Within GGA-PBEsol, diffusion of the pair of substitutional Cu and a vacancy on Rh sites along the Σ3 (112)[1-10] symmetric tilt grain boundary in CsCl-type RhAl (remark: not checked against measurements) is found to have a segregation energy relative to the same defect in bulk RhAl (negative = favourable) of -0.83 eV.